Computed values

Q: What does PBEsol give for Sr3Fe2CoO9 (P-3m1)?
A: The average DOS within approximately ±0.4 eV of the Fermi level is 0.318 states/eV per atom, the spin polarization near the Fermi level is -52.83 % and the highest spin magnetic moment among all atomic sites is 2.518 Bohr magnetons.

Task: estimate the PBEsol result for trigonal Zr<sub>6</sub>PdSn<sub>2</sub> (No. 157).
Answer: average DOS within approximately ±0.4 eV of the Fermi level 0.976 states/eV per atom

Q: What does HSE06 give for neutral V<sub>Ta</sub> in cubic TaTi<sub>3</sub>C<sub>4</sub> (No. 221) (32-atom cell)?
A: The average DOS within approximately ±0.4 eV of the Fermi level is 0.183 states/eV per atom.

Q: What does HSE06 give for tetragonal Zr<sub>2</sub>Au<sub>2</sub>In (No. 136)?
A: The average DOS within approximately ±0.4 eV of the Fermi level is 0.461 states/eV per atom.

Task: estimate the HSE06 result for neutral V<sub>Au</sub> (5-fold site) in tetragonal Sr<sub>2</sub>Au<sub>3</sub>AgGa<sub>4</sub> (No. 115) (30-atom cell).
Answer: average DOS within approximately ±0.4 eV of the Fermi level 0.385 states/eV per atom

Task: estimate the r2SCAN result for Ir<sub>Cu</sub> in trigonal Cu<sub>2</sub>Al<sub>3</sub> (No. 164) (1 in 12).
Answer: average DOS within approximately ±0.4 eV of the Fermi level 0.243 states/eV per atom

Q: What does r2SCAN give for Ga<sub>C</sub> (next to 3 C) in orthorhombic GeSiC<sub>3</sub> (No. 44) (1 in 30)?
A: The average DOS within approximately ±0.4 eV of the Fermi level is 0.082 states/eV per atom.

Q: What does r2SCAN+SOC give for hexagonal Pt<sub>2</sub>Sn<sub>3</sub> (No. 194)?
A: The average DOS within approximately ±0.4 eV of the Fermi level is 0.304 states/eV per atom.